First-principles data

Q: What does r2SCAN+rVV10 give for La₀.₄₆Hf₀.₃₁Al₀.₂₃O₁.₆₆ glass (remark: a learned potential made the glass)?
A: The ρ is 6.591 g cm⁻³, the elastic modulus (E) is 99.3 GPa, the mean number of nearest neighbours around a cation is 6.01, the mean bond length is 2.256 Å and the energy of formation from the elements is -3.64 eV/atom.

Q: What does r²SCAN give for Zr₀.₇Si₀.₃Ox glass (remark: a learned potential made the glass)?
A: The static dielectric constant is 15.8.

Task: estimate the r2SCAN+rVV10 result for tin zinc oxide glass (Zn/(Sn+Zn) = 0.22) (remark: a learned potential made the glass).
Answer: ρ 6.399 g cm⁻³, elastic modulus (E) 122 GPa, mean number of nearest neighbours around a cation 5.56, mean bond length 2.055 Å and energy of formation from the elements -1.71 eV/atom

Task: estimate the r2SCAN+rVV10 result for Al₀.₄₂Hf₀.₃₆Y₀.₂₂O₁.₆₈ glass (remark: a learned potential made the glass).
Answer: ρ 6.226 g cm⁻³, elastic modulus (E) 137 GPa, mean number of nearest neighbours around a cation 5.59, mean bond length 2.054 Å and energy of formation from the elements -3.57 eV/atom

Task: estimate the r²SCAN result for Y₀.₃₃Al₀.₂₈Zr₀.₂₆Ti₀.₁₃O₁.₇ glass (remark: a learned potential made the glass).
Answer: static dielectric constant 19.2

Q: What does r²SCAN give for silicon yttrium oxynitride glass (Si₀.₆₆Y₀.₃₄O₀.₉₃₄N₀.₅₉₇) (remark: a learned potential made the glass)?
A: The form. energy is -2.45 eV/atom.

Task: estimate the r²SCAN result for S₀.₂₈Se₀.₂₅Ge₀.₂₄As₀.₂₃ glass (remark: a learned potential made the glass).
Answer: static dielectric constant 9.49

Q: What does r²SCAN give for glassy Fe₀.₅₅P₀.₂₄Co₀.₂₁ (remark: a learned potential made the glass)?
A: The ρ is 7.305 g cm⁻³, the mean coordination number ⟨r⟩ is 12.2, the mean bond length is 2.539 Å and the energy of formation from the elements is -0.162 eV/atom.

Q: What does r2SCAN+rVV10 give for Si₀.₆₁B₀.₂₉Na₀.₁O₁.₇ glass (remark: a learned potential made the glass)?
A: The ρ is 2.152 g cm⁻³, the elastic modulus (E) is 46.8 GPa, the mean number of nearest neighbours around a cation is 3.88, the mean bond length is 1.680 Å and the energy of formation from the elements is -2.81 eV/atom.

Task: estimate the r2SCAN+rVV10 result for amorphous In70Ga16W14 oxide (remark: a learned potential made the glass).
Answer: ρ 6.692 g cm⁻³, elastic modulus (E) 95.7 GPa, mean number of nearest neighbours around a cation 5.46, mean bond length 2.080 Å and energy of formation from the elements -1.90 eV/atom

Q: What does r²SCAN give for amorphous Fe68B16Nb16 (remark: a learned potential made the glass)?
A: The ρ is 7.656 g cm⁻³, the mean coordination number ⟨r⟩ is 12.2, the mean bond length is 2.571 Å and the energy of formation from the elements is 0.0531 eV/atom.

Task: estimate the r²SCAN result for amorphous Al68Hf32 oxide (remark: a learned potential made the glass).
Answer: static dielectric constant 12.1

Task: estimate the r2SCAN with HSE06's shift result for Ge₀.₄₄Te₀.₂₃Si₀.₂₁Se₀.₁₂ glass (remark: a learned potential made the glass).
Answer: refractive index n at λ = 1550 nm 4.089

Q: What does r²SCAN give for 72.6HfO2·27.4Al2O3 glass (remark: a learned potential made the glass)?
A: The static dielectric constant is 15.3.

Task: estimate the a learned potential result for Se₀.₅₆Ge₀.₁₈Si₀.₁₅As₀.₁₁ glass.
Answer: ρ 3.846 g cm⁻³, number density n 33.21 atoms/nm³ and average coordination 2.767

Task: estimate the r2SCAN+D3 result for Se₀.₅₄Ge₀.₃₇Ga₀.₀₉ glass (remark: a learned potential made the glass).
Answer: form. energy -0.238 eV/atom

Q: What does r²SCAN give for aluminum hafnium zirconium oxynitride glass (Al₀.₃₉Hf₀.₃₃Zr₀.₂₈O₁.₄₂₇N₀.₂₅₂) (remark: a learned potential made the glass)?
A: The static dielectric constant is 16.6.

Task: estimate the r2SCAN+rVV10 result for B₀.₃₉K₀.₃Si₀.₂₂Al₀.₀₉O₁.₃₁ glass (remark: a learned potential made the glass).
Answer: ρ 2.110 g cm⁻³, elastic modulus (E) 21.7 GPa, mean bond length 2.126 Å and energy of formation from the elements -2.67 eV/atom

Task: estimate the r²SCAN result for zirconium hafnium oxide glass (Zr₀.₈₆Hf₀.₁₄O₂) (remark: a learned potential made the glass).
Answer: static dielectric constant 24.0

Q: What does r2SCAN with HSE06's shift give for amorphous B70P30 oxide (remark: a learned potential made the glass)?
A: The calculated optical band gap (Tauc) is 7.52 eV and the refractive index n at λ = 633 nm is 1.510.

Q: What does r²SCAN give for Si₀.₉₄Ba₀.₀₆Ox glass (remark: a learned potential made the glass)?
A: The static dielectric constant is 4.71.

Q: What does r²SCAN give for Hf₀.₅₇La₀.₂₃Ti₀.₂O₁.₈₉ glass (remark: a learned potential made the glass)?
A: The static dielectric constant is 22.1.

Q: What does r2SCAN with HSE06's shift give for silicon calcium lanthanum oxynitride glass (Si₀.₅₃Ca₀.₃₆La₀.₁₁O₀.₆₆₅N₀.₆₁₄) (remark: a learned potential made the glass)?
A: The calculated optical band gap (Tauc) is 4.19 eV and the refractive index n at λ = 633 nm is 1.903.

Q: What does r²SCAN give for Se₀.₃₂S₀.₃₁Ge₀.₂₂P₀.₁₅ glass (remark: a learned potential made the glass)?
A: The static dielectric constant is 7.42.

Q: What does r2SCAN with HSE06's shift give for amorphous Ge35As16Te49 (remark: a learned potential made the glass)?
A: The refractive index n at λ = 1550 nm is 4.653.

Task: estimate the r2SCAN+rVV10 result for amorphous Sb34S43Se23 (remark: a learned potential made the glass).
Answer: ρ 4.285 g cm⁻³, elastic modulus (E) 19.4 GPa, mean bond length 2.512 Å and energy of formation from the elements -0.140 eV/atom

Task: estimate the r2SCAN with HSE06's shift result for amorphous Zr52Hf28Ti20 oxide (remark: a learned potential made the glass).
Answer: calculated optical band gap (Tauc) 4.27 eV and refractive index n at λ = 633 nm 2.207

Task: estimate the r2SCAN+rVV10 result for Al₀.₄₇Ta₀.₃₃La₀.₂O₁.₈₃ glass (remark: a learned potential made the glass).
Answer: ρ 5.769 g cm⁻³, elastic modulus (E) 106 GPa, mean number of nearest neighbours around a cation 5.46, mean bond length 2.053 Å and energy of formation from the elements -3.27 eV/atom

Q: What does r²SCAN give for zirconium aluminum oxynitride glass (Zr₀.₆₆Al₀.₃₄O₁.₂₈₆N₀.₃₆₃) (remark: a learned potential made the glass)?
A: The static dielectric constant is 19.7.

Q: What does r²SCAN give for Zn₀.₃₅Sn₀.₃In₀.₂Si₀.₁₅O₁.₅₅ glass (remark: a learned potential made the glass)?
A: The static dielectric constant is 12.0.

Q: What does r2SCAN+rVV10 give for Si₀.₇₁Al₀.₁₇Ge₀.₁₂O₁.₉₂ glass (remark: a learned potential made the glass)?
A: The ρ is 2.426 g cm⁻³, the elastic modulus (E) is 62.7 GPa, the mean number of nearest neighbours around a cation is 4.00, the mean bond length is 1.654 Å and the energy of formation from the elements is -2.83 eV/atom.

Task: estimate the r²SCAN result for HfSiOx glass (Hf:Si = 91:9) (remark: a learned potential made the glass).
Answer: static dielectric constant 17.7